compound  symmetry  case  method  remark  result
ScAuSi  P-6m2  -1% biaxial strain in the (0001) plane  SCAN  doubtful: the average over energy may be far from the value at the Fermi level itself, and can even change the other way  average DOS within approximately ±0.2 eV of the Fermi level 0.242 states/eV per atom
Cd3 Se3 Sn1 Te1  P4mm, No. 99  -  LDA  -  average DOS within approximately ±0.2 eV of the Fermi level 0.212 states/eV per atom
Cd1 Pb1 Se3 Sn1  I4mm, No. 107  external pressure of 2 GPa  PBEsol  doubtful  average DOS within approximately ±0.2 eV of the Fermi level 0.078 states/eV per atom
Fe4 In2 Nb1 Ta1  R-3m, No. 166  +2.4% (0001) biaxial strain  TPSS  doubtful  average DOS within approximately ±0.2 eV of the Fermi level 0.136 states/eV per atom
CsCl-type RuGa  -  -  PBE  -  average DOS within approximately ±0.2 eV of the Fermi level 0.908 states/eV per atom; average vF 4.769 10⁵ m/s
Al1 Bi2 O6 Ti1  Amm2, No. 38  -  r²SCAN+rVV10  -  average DOS within approximately ±0.2 eV of the Fermi level 0.252 states/eV per atom; spin polarization P close to the Fermi level 50.68 %; largest atomic spin magnetic moment 0.532 μ_B
Co2 Ge1 Ni2 Si3  Pm, No. 6  using the Ir2Ni2GeSi3 cell parameters  PBEsol  -  average DOS within approximately ±0.2 eV of the Fermi level 0.365 states/eV per atom
C1 N3 Ti4  Pm-3m, No. 221  -1% uniaxial deformation along [110]  PBEsol  -  average DOS within approximately ±0.2 eV of the Fermi level 0.358 states/eV per atom; ΔE vs. the undeformed cell 1.460 meV per atom; uniaxial normal stress (compression negative) -4.919 GPa